Q: What does r2SCAN with HSE06 band edges give for a Sb vacancy defect in orthorhombic IrSbS in Pbca (in the growth that favours it most) (remark: further charges may be stable)?
A: The formation energy at the VBM for charge state 0 is 3.72 eV, the formation energy at the VBM for charge state -1 is 4.83 eV and the formation energy at the VBM for charge state -2 is 6.35 eV.